clean Ir(111) surface, surface Ir atom (bonded to 9 Ir, and to O of the adsorbate; 0.1 Å above the adsorbate-free surface's top heavy atom; one of 5 alike) beside the adsorbed product of the step RuO4 → RuO3* + O*, coverage 0.98 per nm² by r2SCAN+rVV10 (remark: the product may have lower forms) → smallest bond length d(Ir–Ir) 2.65 Å, upper end of the Ir–Ir bond-length range 2.76 Å, d(Ir–O_ads) 2.03 Å
monoclinic ZrO2 in P21/c, N_O–Ca_Zr center, in its lowest form at each charge by HSE (remark: not checked against measurements) → (+3/+2) CTL above the VBM 1.18 eV, d(ET − EV)/dp, +3/+2 level -27 meV/GPa, pressure dependence of the (+3/+2) level depth below EC, d(EC − ET)/dP 23 meV/GPa
thallium-doped Si3Ge (P-4m2) containing 7.5×10²⁰ cm⁻³ of substitutional Tl_Ge (6.25% of that sublattice), ordered alloy, periodic array of neutral dopants, at the undoped r2SCAN lattice, no spin-orbit coupling by r²SCAN (remark: not checked against measurements) → number of mobile holes per impurity atom 1
Si3H8 adsorbed on Si-terminated IrSi(011) (axes b < a < c) precovered with 7.6 Si per nm², 1.57 nm² cell by RPBE//rev-vdW-DF2 (remark: the same calculation in rev-vdW-DF2 missed its lab check on clean surfaces) → surface binding energy of the adsorbate, Eb (negative if bound) 0.36 eV
gaseous TaCl4(Me-amd)⁺, doublet, cation of: tetrachloro(N,N'-dimethylacetamidinato)tantalum by ωB97X-D3(BJ) → smallest chlorine–tantalum–nitrogen angle 81 degrees, largest Cl–Ta–N bond angle 152 degrees, angle subtended at Ta by two N atoms 56 degrees
amorphous InGaZnO_x (In/Ga/Zn molar ratio 3/2/1), In atom (with a share of the trapped electrons; neighbours O at 2.08, 2.13 and 2.18 Å; nearest metal In at 2.95 Å; 4.0 Å from the defect) at an O vacancy holding one H (charge -1; as H on metal; the missing O was bonded to 2 In, 1 Ga and 1 Zn; nearest metals Ga at 1.9 Å, Zn at 2.1 Å, In at 2.2 Å, In at 2.4 Å and In at 3.6 Å) by r²SCAN (remark: such values missed their lab check, which had only other elements; a learned potential made the glass; it may ionize in a larger cell; metals trap two of the electrons, and in HSE06 such forms are almost never as stable as charge +1) → indium-115 quadrupolar coupling C_Q -204 MHz, asymmetry parameter of the nuclear quadrupole interaction 0.63
AlOs in Pm-3m, Na diffusion via vacancies, on Os's site, paired with a vacancy of Os, rich limits set by the pure elements or spontaneous vacancies, ignoring other compounds by optB86b-vdW on r2SCAN geometries (remark: the same calculation in r2SCAN missed its lab check; an upper bound; diffusion in real samples may be far faster) → diffusion activation energy at the equilibrium vacancy concentration under Os-rich conditions 3.86 eV, diffusion activation energy at the equilibrium vacancy concentration under Al-rich conditions 3.12 eV
MgO, P_i center, charge -1, no free-carrier scattering, 1e20 defects/cm³ by PBEsol (partly with r2SCAN force constants) + T-matrix and Boltzmann transport (remark: the same calculation in r2SCAN missed its lab check on dopants that give free carriers; the defect's scattering is probably a little low) → 200 K lattice thermal conductivity 41.3 W/mK, 400 K lattice thermal conductivity 25.3 W/mK, 600 K lattice thermal conductivity 17.9 W/mK
diffusion of the pair of substitutional Cu and a vacancy on Ta sites in bulk WC-type TaN by GGA-PBEsol (remark: not checked against measurements; not relaxed in its magnetic state) → energy barrier for migration 3.12 eV
SiO2 on the polar faces of Al0.25Ga0.75N, N atom (bonded to 2 Al at 1.80 Å and 1 Ga at 1.85 Å; 0.0 Å from the defect's centre; 1.1 Å into the Al0.25Ga0.75N from the interface at the N face (000-1) of Al0.25Ga0.75N) at an N dangling bond (backed by two Al and one Ga) (charge -1; 1.1 Å into the Al0.25Ga0.75N from the interface at the N face (000-1) of Al0.25Ga0.75N) in a stack by HSE06 ΔSCF (remark: atoms' shifts narrowly missed their lab check; one small model of the interface) → N 1s core-level shift relative to the mean binding energy inside defect-free Al0.25Ga0.75N -2.07 eV
amorphous In-Ga-Zn oxide (In:Ga:Zn = 1:4:1), O atom (bonded to 1 Ga and 2 Zn; 3.63 Å from the defect) at an O vacancy holding two H (charge 0; as two H on metals; the missing O was bonded to 1 In, 1 Ga and 1 Zn; nearest metals Zn at 2.1 Å, Ga at 2.2 Å, In at 2.6 Å, Ga at 2.8 Å and Zn at 3.1 Å) by HSE06 on r2SCAN geometries (remark: such values missed their lab check; a learned potential made the glass) → electric quadrupole coupling constant C_Q of the O-17 nucleus -3.53 MHz
α-quartz SiO2 in P3221, Sn_Si–Al_Si center, charge +1, spin 1, about C1 symmetry, nucleus: Sn with 4 O at 1.87 to 2.05 Å, part of the defect, 2.05 Å from the atom with the most spin by r2SCAN on HSE06 geometries (remark: HSE06, which gave the structure, may spread the hole too far) → atomic spin population (Voronoi partitioning) -0.008 electrons
HfC in Fm-3m, interstitial Li by optB86b-vdW on r2SCAN geometries (remark: not checked against measurements) → Li defect formation energy (reference: elemental bulk Li) 3.60 eV
reaction of SiCl(CH3)(OH)2 with H2O to form SiCl(OH)3 and CH4 in the gas phase by PBE0-D3(BJ)//ωB97X-D3(BJ) → ΔH of reaction at 298 K -96.9 kJ/mol
amorphous ternary oxide containing gallium and zinc in a mole ratio of 2 to 1, O atom (neighbours Ga at 1.89 Å (which has 4 O), Ga at 1.92 Å (4 O), Ga at 1.94 Å (4 O); 2.19 Å from the defect) at an O vacancy (charge +2; the missing O was bonded to 3 Ga; nearest metals Ga at 1.7 Å, Ga at 1.9 Å, Ga at 2.5 Å, Ga at 3.3 Å and Zn at 3.3 Å) by r²SCAN (remark: such values missed their lab check; a learned potential made the glass; includes a lasting rearrangement of the glass) → electric quadrupole coupling constant C_Q of the O-17 nucleus 6.18 MHz, asymmetry parameter of the nuclear quadrupole interaction 0.34
hydroxylated cubic bixbyite Y2O3(111) (initial bridging OH density 3.1 nm⁻²) at an adsorbed HCl coverage of 1.0 nm⁻², 1.94 nm² cell by r2SCAN+rVV10 (remark: a rebuilt layer, which a real surface needn't reach) → q_Cl from Bader charge analysis, averaged over added Cl with 3 Y in the first coordination shell -0.83 e, average Cl-Y distance for added Cl with 3 bonded Y neighbors 2.934 Å
interstitial H near the interface of SiO2 on Ge(001), 1.0 Å into the amorphous SiO2 from interface 2, bonded to 1 O at charge +1, bonded to 1 O at charge -1 by HISS (remark: one site in one model; includes a wider rearrangement of the stack; the H stays a proton, with its electrons on the stack's own atoms; the same calculation in HSE06 missed its lab check) → effective correlation energy U (negative for negative-U behavior), charge state 0 0.25 eV
the reaction H2* + Cl* → HCl* + H* on Si-terminated tetragonal MoSi2(112) precovered with 8.1 Cl per nm², 1.24 nm² cell by r2SCAN+rVV10//rev-vdW-DF2 (remark: not checked against measurements; the surface itself rearranges; the layer rearranges into a lower form than its reference; the layer has a lower arrangement that the search missed; may include a further rebuilding of the surface) → ΔE_rxn (species adsorbed separately) -0.11 eV
non-crystalline Zn2SiO4, reaction Si-O + HCl → Si-Cl + H-O of one molecule with one Si-O bond, at one 1.61 Å bond picked as typical, with the attacked Si bonded to 4 O, and the leaving O to 1 Si and 2 Zn at angles of 108° and 143° to the bond by PBE0-D3(BJ) on r2SCAN+rVV10 geometries (remark: a learned potential made the glass) → calculated Γ-point band gap of the cell before the molecule is introduced 4.85 eV
Re diffusion along the coincidence interface of Mo(001) with TiN(001), matched at 8:9 surface cells, rotated by 45°, TiN strained by -0.7% and -0.7% by RPBE (remark: the same calculation in r2SCAN missed its lab check; an idealized interface) → Arrhenius activation energy for diffusion along [010], including any point-defect formation term 2.90 eV, Arrhenius activation energy for diffusion along [-100], including any point-defect formation term 2.90 eV, activation energy in the easiest direction minus the bulk value -1.15 eV, Qgb,min − Q_bulk + E_seg -1.81 eV
amorphous InGaZnO_x (In/Ga/Zn molar ratio 1/1/4), Ga atom (neighbours O at 1.84, 1.85 and 1.87 Å; H at 1.64 Å; nearest metal Zn at 2.98 Å; 1.64 Å from the defect) at an O vacancy holding one H (charge +1; as H on metal; the missing O was bonded to 1 In, 1 Ga and 2 Zn; nearest metals Ga at 1.8 Å, Zn at 2.0 Å, In at 2.5 Å, Zn at 2.6 Å and Ga at 3.2 Å) by r²SCAN (remark: such values missed their lab check; a learned potential made the glass; the sign means little, as η is near 1) → C_Q(⁷¹Ga) -5.8 MHz, asymmetry parameter of the nuclear quadrupole interaction 0.92
amorphous ternary oxide containing indium and zinc in a mole ratio of 2 to 1, O atom (bonded to 2 In and 2 Zn; 3.79 Å from the defect) at an O vacancy (charge 0; the missing O was bonded to 3 In and 1 Zn; nearest metals Zn at 1.8 Å, In at 1.8 Å, In at 2.5 Å, In at 2.7 Å and Zn at 3.8 Å) by LAK on r2SCAN geometries (remark: such values missed their lab check; a learned potential made the glass) → electric quadrupole coupling constant C_Q of the O-17 nucleus -3.13 MHz
amorphous HfO2 surface with OH at an areal density of 6.7 nm⁻², Ti atom (bonded to 4 F, and to 2 O of the surface) of intact adsorbed TiF4, coverage 0.84 per nm² by r2SCAN ΔSCF on r2SCAN+rVV10 geometries (remark: its lab check passed, but had no case like this; one small patch, and a learned potential made the glass; partly dissociated, with a bond stretched by over 18%; its calibration, in a metal, may not carry over; a bond of the surface opens; less sure, as electrons probably drifted into a level that the hole pulls down; less sure for a transition metal in a compound) → Ti 2p3/2 core-level binding energy (CLBE, from the surface's pre-adsorption vacuum level, aligned to one measured peak) 463.81 eV
GaN(10-10) whose top Ga and N atoms each bear one F and one H respectively, after adsorbing 4.1 HF per nm², reaction HF(g) → HF(surface, split or whole), 0.99 nm² cell by HSE06//r2SCAN+rVV10 (remark: not checked against measurements; a rebuilt layer, which a real surface needn't reach) → average reaction energy from zero to this coverage -0.52 eV, average reaction energy from 2.0 per nm² to this coverage -0.62 eV